[PBEsol] monoclinic LaTaO4(001) surface (P2_1/c, #14), t_film = 3.8 Å (remark: doubtful: it includes the strain energy of another functional's geometry): surface energy per unit area = 0.87 J m-2
[r2SCAN+D3(BJ)] Pb3Si3N8 (C2): average DOS within approximately ±0.4 eV of the Fermi level = 0.028 states/eV per atom
[r2SCAN+rVV10] monoclinic Cu3In2AlO6(100) surface (C2/m, #12), t_film = 15.2 Å (remark: doubtful: it includes the strain energy of another functional's geometry): surface energy per unit area = 1.54 J m-2
[PBE] orthorhombic YNb5VSn6 (Cmm2, #35): average DOS within approximately ±0.4 eV of the Fermi level = 0.493 states/eV per atom, ΔE_mix vs. P6/mmm YNb6Sn6 and P6/mmm YV6Sn6 = 8.088 meV atom⁻¹